Relaxed structures from a DFT study of the etch step (*Si)SiF3 → *SiF + SiF2(g) (SiF2 leaving; once the site has reacted with 2 HF) on Si(110), with one H on each top Si atom

They can include metastable forms, forms that only their symmetry keeps from distorting, and reference structures, such as a clean host or a free molecule. Many lattices were held, and may come from another functional. Learned potentials proposed many of the starting structures, and made any amorphous part.

A slab (3 F, 25 H and 60 Si atoms), relaxed in r2SCAN+rVV10 with the first 24 atoms held:
88
Lattice="11.531 0 0 0 10.8715 0 0 0 25" pbc="T T F"
H 0 0.874 6
H 3.844 0.874 6
H 7.687 0.874 6
H 1.922 3.203 6
H 5.766 3.203 6
H 9.609 3.203 6
H 0 6.309 6
H 3.844 6.309 6
H 7.687 6.309 6
H 1.922 8.639 6
H 5.766 8.639 6
H 9.609 8.639 6
Si 0 0 7.214
Si 3.844 0 7.214
Si 7.687 0 7.214
Si 1.922 4.077 7.214
Si 5.766 4.077 7.214
Si 9.609 4.077 7.214
Si 0 5.436 7.214
Si 3.844 5.436 7.214
Si 7.687 5.436 7.214
Si 1.922 9.513 7.214
Si 5.766 9.513 7.214
Si 9.609 9.513 7.214
Si 0.009 1.389 9.101
Si 3.852 1.368 9.127
Si 7.675 1.368 9.125
Si 1.937 2.722 9.12
Si 9.6 2.713 9.114
Si 0.002 6.788 9.115
Si 3.853 6.775 9.145
Si 7.673 6.787 9.122
Si 1.926 8.143 9.119
Si 9.608 8.143 9.111
Si 5.759 8.153 9.125
Si 5.765 2.739 9.194
Si 3.83 0.005 11.035
Si 7.679 0.001 11.028
Si 0.009 0.055 11.011
Si 9.594 4.061 11.028
Si 0.004 5.387 10.997
Si 7.685 5.429 11.043
Si 1.901 9.539 11.005
Si 5.752 9.528 11.03
Si 9.633 9.573 10.965
Si 1.935 4.051 11.052
Si 3.846 5.419 11.084
Si 5.766 4.059 11.208
Si 7.756 6.925 12.833
Si 9.69 8.19 12.815
Si 0.001 6.772 12.859
Si 3.833 6.842 12.943
Si 1.89 8.149 12.88
Si 5.774 8.178 12.938
Si 3.8 1.276 13.015
Si 7.716 1.274 13.002
Si 11.523 1.39 12.952
Si 1.931 2.728 13
Si 9.58 2.715 12.953
Si 5.755 2.583 13.152
H 6.464 4.933 14.416
Si 7.742 5.616 14.72
Si 9.539 4.133 14.817
Si 11.45 5.465 14.788
Si 1.839 9.449 14.811
Si 9.697 9.411 14.776
Si 11.521 10.861 14.822
Si 1.839 4.154 14.874
Si 5.785 9.47 14.894
Si 3.78 10.71 14.888
Si 7.792 10.712 14.874
Si 3.493 5.817 15.018
Si 5.646 2.856 15.536
H 4.785 5.443 15.634
H 2.931 6.868 15.907
H 7.597 6.39 15.98
H 11.45 6.354 15.988
H 9.754 8.494 15.954
H 1.715 8.617 16.039
H 8.063 0.649 16.091
H 3.612 0.653 16.119
H 11.507 0.818 16.065
F 5.914 1.412 16.147
F 4.192 3.136 16.106
H 1.724 3.339 16.113
H 9.519 3.324 16.071
H 5.774 8.53 16.056
F 6.619 3.728 16.442

A slab (3 F, 25 H and 60 Si atoms), relaxed in r2SCAN+rVV10 with the first 24 atoms held:
88
Lattice="11.531 0 0 0 10.8715 0 0 0 25" pbc="T T F"
H 0 0.874 6
H 3.844 0.874 6
H 7.687 0.874 6
H 1.922 3.203 6
H 5.766 3.203 6
H 9.609 3.203 6
H 0 6.309 6
H 3.844 6.309 6
H 7.687 6.309 6
H 1.922 8.639 6
H 5.766 8.639 6
H 9.609 8.639 6
Si 0 0 7.214
Si 3.844 0 7.214
Si 7.687 0 7.214
Si 1.922 4.077 7.214
Si 5.766 4.077 7.214
Si 9.609 4.077 7.214
Si 0 5.436 7.214
Si 3.844 5.436 7.214
Si 7.687 5.436 7.214
Si 1.922 9.513 7.214
Si 5.766 9.513 7.214
Si 9.609 9.513 7.214
Si -0.001 1.367 9.121
Si 3.842 1.358 9.125
Si 7.689 1.359 9.124
Si 1.923 2.722 9.128
Si 5.765 2.712 9.118
Si 9.607 2.722 9.126
Si 0.001 6.793 9.125
Si 3.843 6.793 9.135
Si 7.688 6.794 9.136
Si 5.765 8.148 9.124
Si 9.613 8.15 9.125
Si 1.92 8.152 9.126
Si 0 0.016 11.039
Si 1.925 4.086 11.042
Si 5.764 4.082 11.026
Si 9.608 4.087 11.039
Si 0.002 5.442 11.048
Si 1.908 9.516 11.038
Si 5.766 9.499 11.044
Si 9.623 9.509 11.039
Si 7.692 10.847 11.022
Si 3.842 10.853 11.028
Si 3.842 5.443 11.066
Si 7.687 5.439 11.066
Si 3.83 1.33 12.945
Si 7.708 1.32 12.937
Si 0.004 1.395 12.945
Si 5.774 2.633 12.866
Si 9.594 2.722 12.943
Si 1.941 2.73 12.955
Si 0.001 6.794 12.973
Si 3.834 6.81 12.988
Si 7.681 6.81 12.985
Si 1.914 8.173 12.964
Si 5.757 8.164 12.981
Si 9.615 8.164 12.967
F 5.8 3.557 14.201
Si 0.002 0.042 14.848
Si 3.845 0.003 14.882
Si 1.933 4.069 14.879
Si 9.62 4.053 14.869
Si 0.006 5.386 14.858
Si 5.766 9.533 14.888
Si 1.906 9.559 14.867
Si 9.632 9.553 14.865
Si 7.694 10.866 14.875
Si 3.586 5.705 15.046
Si 7.975 5.695 15.043
H 4.844 5.226 15.636
H 6.722 5.208 15.696
H 3.029 6.733 15.969
H 8.518 6.712 15.986
H 3.843 0.904 16.072
H 7.703 0.897 16.062
H 11.527 0.91 16.064
H 1.915 3.198 16.09
H 9.628 3.181 16.08
H 11.519 6.246 16.079
H 5.766 8.646 16.092
H 1.852 8.722 16.1
H 9.684 8.717 16.099
F 6.099 2.915 17.084
Si 6.83 4.18 17.761
F 5.548 5.06 18.173

A slab (1 F, 25 H and 59 Si atoms), relaxed in r2SCAN+rVV10 with the first 24 atoms held:
85
Lattice="11.531 0 0 0 10.8715 0 0 0 25" pbc="T T F"
H 0 0.874 6
H 3.844 0.874 6
H 7.687 0.874 6
H 1.922 3.203 6
H 5.766 3.203 6
H 9.609 3.203 6
H 0 6.309 6
H 3.844 6.309 6
H 7.687 6.309 6
H 1.922 8.639 6
H 5.766 8.639 6
H 9.609 8.639 6
Si 0 0 7.214
Si 3.844 0 7.214
Si 7.687 0 7.214
Si 1.922 4.077 7.214
Si 5.766 4.077 7.214
Si 9.609 4.077 7.214
Si 0 5.436 7.214
Si 3.844 5.436 7.214
Si 7.687 5.436 7.214
Si 1.922 9.513 7.214
Si 5.766 9.513 7.214
Si 9.609 9.513 7.214
Si 0 1.367 9.12
Si 3.842 1.36 9.123
Si 7.689 1.359 9.123
Si 1.923 2.722 9.127
Si 5.766 2.714 9.121
Si 9.608 2.722 9.127
Si 0 6.792 9.124
Si 3.843 6.792 9.136
Si 7.687 6.793 9.136
Si 1.919 8.15 9.125
Si 5.765 8.147 9.123
Si 9.612 8.149 9.124
Si 0 0.015 11.037
Si 1.924 4.087 11.04
Si 5.765 4.084 11.032
Si 9.607 4.087 11.039
Si 0 5.443 11.047
Si 1.908 9.512 11.036
Si 5.766 9.497 11.041
Si 9.623 9.51 11.036
Si 3.841 10.849 11.021
Si 7.691 10.848 11.021
Si 3.842 5.442 11.068
Si 7.688 5.442 11.068
Si 3.826 1.325 12.936
Si 7.706 1.323 12.935
Si 0 1.396 12.941
Si 5.767 2.63 12.869
Si 1.939 2.727 12.949
Si 9.592 2.727 12.948
Si -0.001 6.795 12.971
Si 3.84 6.805 12.993
Si 7.688 6.805 12.993
Si 1.916 8.167 12.962
Si 5.764 8.157 12.974
Si 9.613 8.166 12.963
F 5.77 3.529 14.225
Si 0 0.044 14.844
Si 1.925 4.067 14.87
Si 9.604 4.066 14.869
Si -0.001 5.383 14.852
Si 5.766 9.528 14.877
Si 1.901 9.555 14.862
Si 9.63 9.556 14.863
Si 3.842 10.865 14.869
Si 7.689 10.866 14.87
Si 3.578 5.701 15.053
Si 7.953 5.701 15.055
H 4.82 5.235 15.696
H 6.714 5.234 15.702
H 2.992 6.733 15.955
H 8.543 6.732 15.954
H 0 0.91 16.061
H 3.846 0.894 16.061
H 7.684 0.896 16.061
H 1.904 3.192 16.081
H 9.626 3.191 16.079
H 11.529 6.242 16.075
H 5.765 8.647 16.086
H 1.847 8.723 16.098
H 9.683 8.723 16.098
